First-principles data

compound; system; method; deformation energy of the surface [eV]; deformation energy of the adsorbate [eV]; interaction energy of the deformed adsorbate and surface [eV]; nonlocal dispersion term of the adsorption energy [eV]; zero-point energy change on adsorption [eV]; highest harmonic wavenumber of the adsorbate [cm-1]
PH₃/Cu(100), clean surface; molecular adsorption, coverage 0.99 nm⁻²; r2SCAN+rVV10; 0.03; 0.04; -1.12; -0.21; 0.06; 2406
HfCl₄ adsorbed on clean Ge(100)-(2×2), primitive cell, buckled dimers; molecular adsorption, coverage 0.78 nm⁻²; r2SCAN+rVV10; 0.27; 1.39; -2.82; -0.47; 0.01; 384